When tungsten at the Σ7 (321)[-111] symmetric tilt grain boundary in fcc iridium (substituting for Ir 2.0 Å from the boundary plane, one solute atom per 0.83 nm²) is calculated with r2SCAN (remark: this method missed its lab check), the segregation energy from a substitutional site in bulk Ir (negative if bound) is 0.03 eV.